| crystal | system | theory | remark | zinc-67 quadrupolar coupling C_Q [MHz] | electric-field-gradient (EFG) asymmetry η |
|---|---|---|---|---|---|
| non-crystalline InGaZnO4 | Zn atom (neighbours O at 1.93, 1.93, 1.96 and 2.12 Å; nearest metal Zn at 2.94 Å; 3.39 Å from the defect) at an O vacancy (charge +2; the missing O was bonded to 2 In and 1 Zn; nearest metals Zn at 2.0 Å, In at 2.1 Å, In at 2.3 Å, Zn at 2.7 Å and Zn at 3.1 Å) | HSE06 on r2SCAN geometries | such values missed their lab check; a learned potential made the glass; the sign means little, as η is near 1 | 19.9 | 0.95 |